Simulation summary

crystal, space group, theory, result
Hf4PdZn, Cmmm, r2SCAN, interband contribution to ε2 at 0.5 eV 58; interband contribution to ε2 at 0.75 eV 49; interband contribution to ε2 at 1 eV 40; interband contribution to ε2 at 1.25 eV 30; interband contribution to ε2 at 1.5 eV 24; interband contribution to ε2 at 2 eV 22
BaAg2NiF6, "P21/c, No. 14", r2SCAN+U shifted to the HSE06 gap, n∞ 1.63; ε∞ 2.65; n(589 nm) 1.64; static electronic birefringence 0.011; optical birefringence at 589 nm 0.013; Abbe number 54